DFT results

## amorphous InGaZnO4 of low density (5.24 g/cm³), O atom (bonded to 1 In, 1 Ga and 1 Zn; 2.69 Å from the defect) at an O vacancy (charge 0; the missing O was bonded to 1 In, 1 Ga and 1 Zn; nearest metals In at 1.4 Å, Ga at 1.4 Å, Zn at 2.6 Å, Zn at 3.4 Å and Zn at 3.5 Å)
DFT-r2SCAN results
remark: not checked against measurements; a learned potential made the glass; with the core hole its sign may differ
initial-state O 1s core-level binding energy shift relative to the O average in the defect-free film: -0.11 eV
O 1s binding energy shift in the initial-state approximation, relative to the same atom without the defect: 0.17 eV